Li2O (space group P42/mnm), (001) surface, 12.2 Å film / HSE / computed Eg (direct): 4.474 eV
AgZnPO4 (silver zinc phosphate) (space group I-4, #82), (1 0 0) surface, 5.1 Å film / HSE / computed Eg (direct): 3.991 eV
InGaSe2 (space group C2/m), sheet, 2 layers / HSE06+D3 / computed Eg (direct): 2.143 eV
RhSbO4 (space group I41md) / HISS+SOC / computed Eg (direct): 3.235 eV
IrSbTe (space group P2_13, #198), (0 0 1) surface, 6.4 Å film / GGA-PBEsol / computed Eg (direct): 0.309 eV
VSr2N3 (space group C2/c, #15), (0 0 1) surface, 12.2 Å film / r²SCAN / computed Eg (direct): 2.003 eV
Ag2GeTe3 (space group Cc, #9), (0 1 0) surface, 13.3 Å film / r²SCAN / computed Eg (direct): 0.488 eV
HfSe (space group I41md) / r²SCAN (remark: doubtful: the gap is so narrow that the bands may be crossed or inverted) / computed Eg (direct): 0.062 eV
Al2GaPSb2 (space group Imm2, #44), (1 0 0) surface, 8.4 Å film / N12-SX / computed Eg (direct): 1.763 eV
HfCaN2 (space group R-3m, #166), (11-20) surface, 11.4 Å film / GGA-PBEsol / computed Eg (direct): 0.613 eV
Ca5SrS6 (space group C2/m, #12), (0 1 0) surface, 12.1 Å film / vdW-DF3-opt1 / computed Eg (direct): 2.084 eV
CsRbPtC2 (space group P3m1), (11-20) surface, 11.0 Å film / MS2 / computed Eg (direct): 1.081 eV
AlInSrTe4 (space group P4/nbm, #125) / GGA-PBEsol / computed Eg (direct): 0.922 eV
Al2PN (space group Cm, #8) / HSE06@PBE / computed Eg (direct): 3.343 eV
AlCs6Sb3 (space group P2_1/m, #11), (0 1 0) surface, 12.9 Å film / r2SCAN+rVV10 / computed Eg (direct): 0.702 eV
MgCa2Se3 (space group Immm, #71), (1 0 0) surface, 8.1 Å film / LDA / computed Eg (direct): 1.192 eV
Sc2KRbAs2O (space group I4mm, #107) / HSE12s / computed Eg (direct): 0.929 eV / direction-averaged hole mass mh (harmonic mean): 0.873 m_0
PdScP (space group Pnma, #62), (0 0 1) surface, 3.7 Å film / HSE / computed Eg (direct): 0.538 eV
ScLuY2O6 (space group P2_1/c, #14), (0 1 0) surface, 5.5 Å film / HSE / computed Eg (direct): 4.534 eV
SnMgO2 (space group Ama2, #40), (0 1 0) surface, 9.3 Å film / GGA-PBEsol / computed Eg (direct): 1.728 eV
VTeSe4 (space group P-1, #2), sheet, 1 layer / r2SCAN+D3(BJ) / computed Eg (direct): 0.282 eV
hexagonal barium bromide (space group P-62m, #189), (10-10) surface, 7.3 Å film / evGW0@r2SCAN / computed Eg (direct): 7.989 eV
Zn3Hg2Se4Te (space group R3m, #160), (0 1 0) surface, 4.2 Å film / HSE / computed Eg (direct): 2.483 eV
Sc2S3 (scandium(III) sulfide) (space group R-3c, #167), (10-10) surface, 7.4 Å film / HSE / computed Eg (direct): 2.768 eV [experiment: bulk Sc2S3 (Fddd): band gap = 2.8 eV]